Calculated properties

| compound | space group | method | result |
|---|---|---|---|
| NiBi6Cl | C2/m | r2SCAN+rVV10 | Drude plasma energy (maximum over directions) 3.83 eV; ratio of the largest to the intermediate principal plasma frequency 3.0 |
| ScAlCO | R-3m | PBE0 | calculated min. direct gap 3.14 eV; theoretical density 3.59 g/cc |